DFT results

Bi2 O6 Sc1 Ti1 in R3, rhombohedral was studied in optB86b-vdW (remark: doubtful: the cell and its end members may not have kept one structure), where its mixing enthalpy with respect to R3c BiScO$_{3}$ and R3c BiTiO$_{3}$ equals 16.72 meV atom⁻¹.